Calculated properties

- stibnite antimony trisulfide [Pnma, #62], Niᵢ center: r2SCAN+rVV10 (remark: this charge state isn't settled) net atomic charge of Ni from Bader analysis, defect charge state +3 0.70 e, net atomic charge of Ni from Bader analysis, defect charge state +1 0.43 e, net atomic charge of Ni from Bader analysis, defect charge state 0 0.26 e, net atomic charge of Ni from Bader analysis, defect charge state -2 0.05 e